DFT results

Compound & Symmetry & System & experiment & Theory & Remark & Result \\
\hline
hexagonal LaPdSi & P6$_3$/mmc, No. 194 & - & - & N12 & - & E$_{form}$ -0.95 eV/atom \\
cubic Ti$_2$MoAl & Fm$\bar{3}$m, No. 225 & - & - & HSE06 & - & calculated E$_g$ 0.00 eV \\
tetragonal VPt$_3$Zn$_2$ & P4/mmm, No. 123 & - & - & LDA & - & calculated E$_g$ 0.00 eV \\
tetragonal YNiCdSi$_2$ & I$\bar{4}$m2, No. 119 & lattice parameters set to YNiZnSi$_2$ values & - & LAK & - & DOS within ~0.2 eV of E$_F$ 0.214 states/eV per atom \\
TaV & Pm-3m & 1 + 1 superlattice & - & HSE06 & - & DOS within ~0.4 eV of E$_F$ 1.282 states/eV per atom \\
orthorhombic Ni$_3$S & Cmcm, No. 63 & ε$_{biax}$ = +3% in the (001) plane & - & PBEsol & - & V/N 11.3 Å³ per atom \\
cadmium mercury manganese telluride CdHgMn2Te4 & P3m1 & - & - & PBEsol & not the ground state & V/N 32.4 Å³ per atom \\
TiFe5 & F-43m & at 5 GPa & - & optB88-vdW & - & magnetization M 1.54 μB per atom \\
hexagonal dinickel boride (Ni$_2$B) & P6$_3$/mmc, No. 194 & - & Ni2B (I4/mcm): band gap 0 eV (metallic, no gap) & AM05 & - & calculated E$_g$ 0.00 eV \\
tetragonal PdPtAl$_4$ & P4/mmm, No. 123 & - & - & r²SCAN & doubtful & DOS within ~0.4 eV of E$_F$ 0.319 states/eV per atom \\
Zr4NiSi & I422 & - & - & r²SCAN & - & V/N 18.9 Å³ per atom \\
monoclinic Ca$_2$ZrSnN$_4$ & P2/m, No. 10 & pressure: 2 GPa & - & HSE06 & - & maximum first-shell bond length around calcium 2.486 angstrom; ΔV/V$_0$ -1.170 % \\
AlB2P3 & P3m1 & at 12 GPa & - & PET-OMAD-S (machine-learned potential) & - & V/N 13.0 Å³ per atom \\
orthorhombic Mg$_2$Hg$_2$TeSe$_3$ & Fmm2, No. 42 & - & - & PET-MAD-S 1.6 (machine-learned potential) & - & Hill-averaged shear modulus G$_H$ 13.95 GPa; VRH Young's modulus 37.86 GPa; maximum zone-centre phonon frequency ω$_{max}$ of the modelled cell 275.4 cm^-1; MgHgTe$_2$–MgHgSe$_2$ mixing energy (P$\bar{4}$m2 endmembers as reference) 8.554 meV per atom; Poisson's ratio from the Hill-averaged bulk and shear moduli 0.356; longitudinal sound speed in the polycrystalline material 3.308 km/s \\
tetragonal Ba$_2$CuAuO$_4$ & P4/mmm, No. 123 & under biaxial strain of -3% in the (100) plane, other dimensions fixed & - & HSE06 & - & calculated E$_g$ 0.00 eV \\
tetragonal TiSi$_3$C$_4$ & P$\bar{4}$m2, No. 115 & - & - & PBEsol & doubtful: two programs disagree under PBEsol & lattice thermal conductivity perpendicular to the c axis at 300 K 147.4 W/(m K); mean κ$_{lat}$ of the monoisotopic crystal at T = 300 K 130.1 W/(m K) \\